Calculated properties

With r2SCAN, we obtain for a (30$\bar{2}$) slab of Ti$_{4}$V$_{3}$ (P2$_{1}$/m) a vacuum work function of 4.33 eV.

With AMSET without the carriers' screening of phonons (r2SCAN's bands fitted to HSE06's, with spin-orbit coupling), we obtain for Hg3BeTe4 (P-43m) a polar optical phonon (POP) fraction of intrinsic hole scattering at 600 K of 96 %, an AMSET peak σS² along the most favorable axis divided by σS² along the least favorable axis at equal p-type doping and 600 K of 1.0, a maximum p-type power factor along the best axis at 600 K from AMSET of 13.2 μW/(cm K²), a σ (p = 10¹⁹ cm⁻³, 600 K, AMSET) of 32 S/cm and an AMSET-calculated mobility at 600 K for a hole concentration of 10¹⁹ cm⁻³ of 20 cm²/(V s).

With r2SCAN, we obtain for rock-salt HfC a ρ(300 K) of 13.0 μΩ·cm. Measurements on it find a resistivity of 39 μΩ cm (298 K).

With r2SCANh, we obtain for Pb$_{2}$Ti$_{3}$O$_{8}$ (C2/m) a formation energy per atom of -2.72 eV/atom.

Calculations on Mg4ZnSe5 (I-4) with r2SCAN+rVV10 yield a shear modulus G of 19 GPa and a Young's modulus of elasticity of 51 GPa.

Calculations on CuNi$_{2}$TeO$_{6}$ (P1) with r2SCAN+U yield a shear modulus G of 67 GPa and a Young's modulus of elasticity of 177 GPa.

With r2SCAN, we obtain for Ag$_{3}$VO$_{4}$ (C2/c) a r2SCAN high-frequency relative permittivity of 5.90.

Calculations on Ca$_{6}$Cr$_{2}$N$_{6}$H (R$\bar{3}$) with r2SCAN yield a volume of 14.2 Å³ per atom.

Calculations on zinc-blende GaN (F$\bar{4}$3m) with Meep, on r2SCAN with the gap of HSE06 yield a wire-grid polarizer extinction ratio at 193 nm of 14.5 dB and a transmission of the wire grid at 193 nm of 31 %.

Calculations on D022 NbAl$_{3}$ (I4/mmm) with r2SCAN+rVV10 yield a volume of 15.7 Å³ per atom.

Calculations on Ba$_{3}$V$_{4}$O$_{13}$ (C2/c) with r2SCAN yield a shear modulus G of 15 GPa and a Young's modulus of elasticity of 41 GPa.

With r2SCAN+rVV10, we obtain for Ga2Se5 (C2/m) a bulk modulus B of 24 GPa.

With r2SCAN, we obtain for CuCd$_{2}$GaSe$_{4}$ (I$\bar{4}$2m) a computed minimum direct energy gap of 0.54 eV.

Calculations on a (10$\bar{1}$0) slab of Hf$_{2}$S (P6$_{3}$/mmc) with r2SCAN yield a vacuum work function of 4.16 eV.

With rev-vdW-DF2, we obtain for PtTeIBr (P2$_{1}$/m) a formation energy per atom of -0.32 eV/atom.

With PBEsol, we obtain for Nd4AsTe3 (Cmmm) a calculated density of 7.22 g cm⁻³, an E$_{hull}$ (compound itself excluded from the hull) of 4 meV atom⁻¹ and a total DOS at the Fermi energy of 0.44 per eV per atom.